DFT results

When the gas-phase reaction SnMe3(NHiPr) → SnHMe3 + HN=CMe2 is calculated with transition-state theory on r2SCAN-D4//PBE0-D3(BJ) (remark: not checked against measurements), the log10 of the high-pressure rate constant in s⁻¹ (200 °C) is -10.9, the log10 of the high-pressure rate constant in s⁻¹ (300 °C) is -6.6 and the log10 of the high-pressure rate constant in s⁻¹ (400 °C) is -3.6.
When the POI⁺ + O + 2e⁻ channel in electron ionization of gaseous PO2I is calculated with B2GP-PLYP-D3(BJ)//ωB97X-D3(BJ) (remark: not checked against measurements), the thermochemical threshold energy at 0 K is 14.56 eV.
When the gas-phase reaction GaH2(NCO) → GaH2 + NCO is calculated with a collision-limit estimate on ωB97M(2)//PBE0-D3(BJ) (remark: not checked against measurements), the log10 of an upper bound on the high-pressure rate constant in s⁻¹ (200 °C) is -32.1, the log10 of an upper bound on the high-pressure rate constant in s⁻¹ (300 °C) is -23.4 and the log10 of an upper bound on the high-pressure rate constant in s⁻¹ (400 °C) is -17.3.
When the reaction butanal → butanal* (bound by its C and its O) on amorphous TiO2 with 4.1 OH per nm² (1.46 nm² cell) is calculated with rev-vdW-DF2//r2SCAN+rVV10 (remark: not checked against measurements; one patch of a glass that a learned potential made), the reaction energy (from the separated reactants to the adsorbed products) is -0.69 eV.
When the reaction H(g) + F* → HF(g) (abstraction by a radical) at a surface C atom on otherwise H-capped (000-1) surface of the 4H polytype of SiC (an adjacent C capped with H, A_cell = 0.98 nm²) is calculated with r2SCAN+rVV10 (remark: its k-points omit Γ, so the gap may be too wide), the lowest unoccupied level of the slab (after the step, with any gaseous product gone, relative to vacuum) is -2.99 eV.
When an O atom (bonded to 4 Zn; 3.23 Å from the defect) at an O vacancy (charge +2; the missing O was bonded to 1 Ga and 3 Zn; nearest metals Zn at 2.3 Å, Zn at 2.4 Å, Ga at 2.7 Å, Zn at 2.7 Å and Zn at 3.2 Å) in gallium zinc oxide (amorphous, 1 Ga per 5 Zn) is calculated with LAK on r2SCAN geometries (remark: such values missed their lab check; a learned potential made the glass), the quadrupole coupling C_Q of ¹⁷O is 2.08 MHz.
When an O atom (bonded to 2 In and 2 Ga; 2.48 Å from the defect) at an O vacancy (charge 0; the missing O was bonded to 2 In and 1 Ga; nearest metals In at 1.7 Å, In at 1.8 Å, Ga at 2.4 Å, In at 3.0 Å and Ga at 3.4 Å) in amorphous In-Ga-Zn oxide (In:Ga:Zn = 3:2:1) is calculated with DFT (r2SCAN) (remark: not checked against measurements; a learned potential made the glass; with the core hole its sign may differ), the initial-state O 1s binding-energy shift (relative to its element's mean in the defect-free film) is 0.57 eV and the initial-state O 1s binding-energy shift (relative to the same atom without the defect) is 0.14 eV.
We ran r2SCAN+rVV10 on HCl adsorbed on Si0.5Ge0.5(100)-(2×1), with one Cl on each dimer atom (coverage 0.82 per nm², intact) (remark: one random arrangement of the alloy) and found that its deformation energy of the surface is 0.00 eV, its deformation energy of the adsorbate is 0.00 eV, its interaction energy of the deformed adsorbate and surface is -0.17 eV, its nonlocal dispersion term of the adsorption energy is -0.08 eV, its zero-point energy change on adsorption is 0.03 eV and its highest harmonic wavenumber of the adsorbate is 2885 cm-1.